Calculated properties

When trigonal BaCa₂Br₆ (space group P3̄1m, trigonal) is calculated with DD-RSH-CAM, the calculated largest eigenvalue gap in the neighborhood of the Fermi level is 7.685 eV and the calculated HOMO-LUMO gap is 7.685 eV.
We ran HSE03 on the (110) face of cubic HfRhPdSn (space group F4̄3m, cubic) (film 4.6 angstroms in thickness) and found that its calculated band-gap energy is 0.00 eV.
When vanadium on the chromium site in orthorhombic ScCrO₄ (space group Cmcm, orthorhombic) (site fraction 1/6) is calculated with r²SCAN, the substitution energy is -2.75 eV.
When the (100) face of tetragonal LaPd₅Al₂ (space group I4/mmm, tetragonal) (film 10.4 angstroms in thickness) is calculated with r²SCAN, the DOS near E_F (about ±0.2 eV) is 0.411 states/eV per atom.
When orthorhombic PtPd₂Cu (space group Cmcm, orthorhombic) is calculated with PET-OMAD-S (machine-learned potential) (remark: without LO-TO splitting), the highest Γ-point phonon frequency is 224 cm^-1.
We ran GGA-PBEsol on the (110) surface of Ti2MnFe (space group Fm-3m) (4.1 Å film) and found that its surface energy per unit area is 2.63 J/m^2.
When a two-dimensional crystal of h-W₂N₃ (3-layer) is calculated with vdW-DF3-opt2, the cleavage energy E_cl is 0.47 J/m^2.
We ran r²SCAN+rVV10 on the (010) face of orthorhombic TaCo (space group Cmcm, orthorhombic) (film 12.4 angstroms in thickness) and found that its surface energy per unit area is 3.31 J/m^2.
When niobium on the titanium site (Nb_Ti) in rock-salt TiC (site fraction 1/27) is calculated with r²SCAN, the DOS near E_F (about ±0.4 eV) is 0.145 states/eV per atom.
We ran GGA-PBEsol on the (001) surface of Nb2Pt3 (space group Immm) (7.1 Å film) and found that its work function Φ is 5.38 eV.
We ran r²SCAN on Li substituting for Zn in Nb2CuZn3 (space group P63/mmc) (1 in 18) and found that its substitution energy is 1.05 eV.
We ran LDA on chlorine on the oxygen site (Cl_O) (site 3 of 5) in orthorhombic Pb₂ScTaO₆ (space group Pmm2, orthorhombic) (8.33% Cl doping) (remark: doubtful) and found that its net spin magnetisation per cell is 0.000 μB and its largest single-site spin moment (m_max) is 0.000 μB.
We ran r²SCAN on a neutral La vacancy (next to 5 Ga and 2 Sn) in La4Ga3Sn (space group Pmm2) (32-atom cell, from the pure elements) and found that its formation energy is 3.00 eV.
We ran GGA-PBEsol on tetragonal WRu₂Si (space group P4/mmm, tetragonal) and found that its enthalpy of formation is -0.40 eV per atom.
When the (100) face of tetragonal TbIr₂Si₂ (space group P4/nmm, tetragonal) (film 6.1 angstroms in thickness) is calculated with GGA-PBEsol, the DOS near E_F (about ±0.2 eV) is 1.774 states/eV per atom, the spin polarization around the Fermi energy is -70.46 % and the largest single-site spin moment (m_max) is 5.866 μB.
When nickel on the iridium site (Ni_Ir) in tetragonal Hf₂MnIr (space group P4/mmm, tetragonal) (site fraction 1/8) is calculated with GGA-PBEsol, the DOS near E_F (about ±0.4 eV) is 0.509 states/eV per atom.
We ran r²SCAN on Hg substituting for Al (site 2 of 6) in YInAl6N8 (space group Pm) (1 in 12) and found that its net spin magnetisation per cell is 1 μB and its largest single-site spin moment (m_max) is 0.296 μB.
We ran r²SCAN on hexagonal RbAlPH (space group P6₃mc, hexagonal) and found that its volume is 21.8 Å^3/atom.
We ran HSE on the (101) face of tetragonal La₆Sn₃O₂ (space group I4/mmm, tetragonal) (film 4.8 angstroms in thickness) (remark: doubtful: it includes the strain energy of another functional's geometry) and found that its surface energy per unit area is 0.75 J/m^2.
When the (001) face of cementite-type Cr₃C (film 4.5 angstroms in thickness) is calculated with HSE, the DOS near E_F (about ±0.2 eV) is 0.339 states/eV per atom.
We ran HSE on the (100) face of tetragonal BaScAu (space group P4/nmm, tetragonal) (film 9.6 angstroms in thickness) and found that its DOS near E_F (about ±0.2 eV) is 0.781 states/eV per atom.
We ran LDA on the (101̄0) face of hexagonal TiCu₃Al₂ (space group P6₃/mmc, hexagonal) (film 10.6 angstroms in thickness) and found that its DOS near E_F (about ±0.2 eV) is 0.614 states/eV per atom.
We ran r²SCAN on the (112̄0) face of trigonal Mg₂NiO₃ (space group P3̄m1, trigonal) (film 7.5 angstroms in thickness) and found that its net magnetic moment μ is 0.33 μB per atom.
When the (101) surface of La3Ag2Zn (space group P4/mmm) (10.6 Å film) is calculated with r²SCAN, the average nearest-neighbor distance is 3.063 Å, the film thickness measured between the outermost atomic centers is 9.104 Å and the min. internuclear distance is 2.957 Å.